DFT results

compound & case & functional & remark & result \\
\hline
cubic Y$_2$O$_3$ & H interstitial complexed with Ge incorporated on the Y sublattice (H$_\text{i}$–Ge$_\text{Y}$), charge -1, spin 1/2, on the Y site with 6 O at a mean 2.28 Å, about C1 symmetry, nucleus: H with 1 O at 0.99 Å and 2 Y at 2.65 to 2.75 Å, part of the defect, 2.24 Å from the atom with the most spin & HSE06 & this charge is never the stable one & isotropic ¹H HFCC a$_{iso}$ -4.15 MHz; ¹H anisotropic hyperfine constant b (A∥ = a + 2b) 16.8 MHz; net unpaired spin inside the atomic Voronoi polyhedron 0.144 electrons; p contribution to the site's PAW-sphere spin magnetisation 0.009 electrons \\
c-BN & H interstitial complexed with O incorporated on the N sublattice (H$_\text{i}$–O$_\text{N}$), charge +1, spin 1/2, about C3v symmetry, nucleus: H with 1 O at 1.14 Å and 1 B at 1.22 Å, part of the defect and with the most spin & HSE06 & this charge is never the stable one & isotropic ¹H HFCC a$_{iso}$ 431 MHz; ¹H anisotropic hyperfine constant b (A∥ = a + 2b) 53.0 MHz; net unpaired spin inside the atomic Voronoi polyhedron 0.287 electrons; s-orbital spin population in the atom's PAW sphere 0.108 electrons; p contribution to the site's PAW-sphere spin magnetisation 0.043 electrons \\